With LAK on r2SCAN geometries, we obtain for an O atom (bonded to 1 In and 2 Ga; 3.70 Å from the defect) at interstitial H (charge +1; as a hydroxyl; nearest metals Ga at 2.4 Å, Ga at 2.5 Å, Ga at 2.6 Å, Ga at 3.0 Å and Ga at 3.4 Å) in amorphous In-Ga oxide (In:Ga = 1:5) (remark: such values missed their lab check; a learned potential made the glass) a quadrupole coupling C_Q of ¹⁷O of 3.88 MHz.
With DFT-r2SCAN, we obtain for an O atom (bonded to 3 Ga; 2.62 Å from the defect) at an O vacancy (charge +2; the missing O was bonded to 3 Ga; nearest metals Ga at 2.3 Å, Ga at 2.4 Å, Ga at 2.7 Å, Zn at 2.9 Å and Ga at 3.1 Å) in amorphous GaZnO_x (Ga/Zn = 2/1) (remark: such values missed their lab check; a learned potential made the glass; includes a lasting rearrangement of the glass) a quadrupole coupling C_Q of ¹⁷O of 6.45 MHz and a field-gradient asymmetry η of 0.14.
With HSE06 on r2SCAN geometries, we obtain for an O atom (bonded to 2 Ga and 2 Zn; to 2 Ga and 1 Zn without the defect; 3.94 Å from the defect) at an O vacancy (charge +2; the missing O was bonded to 2 Ga and 1 Zn; nearest metals Zn at 2.0 Å, Ga at 2.2 Å, Ga at 2.9 Å, Zn at 3.3 Å and Ga at 3.5 Å) in amorphous GaZnO_x (Ga/Zn = 1/1) (remark: such values missed their lab check; a learned potential made the glass; the sign means little, as η is near 1) a quadrupole coupling C_Q of ¹⁷O of 3.84 MHz.
With LAK on r2SCAN geometries, we obtain for an O atom (bonded to 3 In and 1 Ga; 2.79 Å from the defect) at an O vacancy with one H 2.6 Å away (charge -1; as H on metal; the missing O was bonded to 3 In; the metals nearest to the vacant site are In at 1.9 Å, In at 2.2 Å, In at 2.3 Å, In at 2.9 Å and Zn at 3.2 Å) in amorphous 10:1:1 indium-gallium-zinc oxide (remark: such values missed their lab check; a learned potential made the glass; it may ionize in a larger cell; metals trap two of the electrons, and in HSE06 such forms are almost never as stable as charge +1) a quadrupole coupling C_Q of ¹⁷O of 2.33 MHz.